Calculated properties

IrSn2 (Fm-3m, cubic), (311) surface, thickness t = 3.8 Å
functional: PET-OMat-S (machine-learned potential)
surface energy: 0.96 J/m²

Y3Ag2Si4 (C2/m), (010) surface, 6.3 Å film
functional: HSE06
work function: 3.80 eV

Ti4AuZnC2 (P-6m2, hexagonal), B replacing C, on 1 of 8 sublattice sites
functional: BEEF-vdW
remark: doubtful: it includes the strain energy of another functional's geometry
substitution energy: 1.29 eV

Fe3Co4 (R-3m), neutral Co vacancy (site 1 of 2), 28-atom cell
functional: HSE06
density of states within about 0.4 eV of the Fermi level: 0.238 states/eV per atom
spin polarisation near the Fermi level: -21.14 %
net spin moment of the cell: 63.64 μB
largest spin moment on one atom: 3.256 μB

Pb6S2SeTe3 (C2/m, monoclinic)
functional: PET-MAD-S 1.6 (machine-learned potential)
shear modulus (Hill average): 22.21 GPa
Young's modulus (Hill average): 57.28 GPa
Poisson's ratio (Hill average): 0.289
longitudinal speed of sound in a polycrystal: 3.095 km/s
transverse speed of sound in a polycrystal: 1.685 km/s
elastic Debye temperature: 177.6 K

Ga3NPSb (C2, monoclinic), Se replacing Sb, on 1 of 5 sublattice sites
functional: HSE06
substitution energy: -1.39 eV

ZnO (Pnma, orthorhombic), (001) surface, thickness t = 10.4 Å
functional: PET-OMAD-S (machine-learned potential)
surface energy: 0.58 J/m²

Be13AsTe12 (P-1, triclinic), middle one of the dopant pairs
functional: rVV10
remark: doubtful
interaction energy of the pair (negative for attraction): 0.021 eV